At the EAM (force field) level, CuPtAg4 (C2/m) shows a polycrystalline shear modulus in the Voigt-Reuss-Hill approximation of 43.70 GPa, a Young's modulus E in the Hill approximation of 118.5 GPa, a ν_VRH of 0.356, a polycrystalline longitudinal sound velocity of 3.991 km/s, a v_t (polycrystal) of 1.885 km/s and a Debye temperature Θ_D from the average sound velocity of 253.1 K.

At the DFT (PBEsol) level, Ga2GeTe (I-42d) shows a polycrystalline shear modulus in the Voigt-Reuss-Hill approximation of 30.21 GPa, a Young's modulus E in the Hill approximation of 75.81 GPa, an elastic modulus C11 of 79.06 GPa, an elastic modulus C12 of 38.28 GPa, an elastic modulus C13 of 36.94 GPa and an elastic modulus C33 of 81.40 GPa.

At the SevenNet-l3i5 (machine-learned potential) level, Ag2Ga2SeSTe2 (C2) shows a polycrystalline shear modulus in the Voigt-Reuss-Hill approximation of 13.66 GPa, a Young's modulus E in the Hill approximation of 37.09 GPa, a maximum zone-centre phonon frequency ω_max of the modelled cell of 291.1 cm^-1, a ΔH_mix relative to AgGaSeTe (I212121) and AgGaSTe (I212121) of -1.742 meV atom⁻¹, a ν_VRH of 0.357 and a polycrystalline longitudinal sound velocity of 3.373 km/s.

At the PET-MAD-S 1.6 (machine-learned potential) level, WNbCSn (P-3m1) shows a polycrystalline shear modulus in the Voigt-Reuss-Hill approximation of 78.28 GPa, a Young's modulus E in the Hill approximation of 202.2 GPa, an elastic modulus C11 of 244.1 GPa, an elastic modulus C12 of 98.24 GPa, an elastic modulus C13 of 123.2 GPa and an elastic modulus C33 of 288.8 GPa.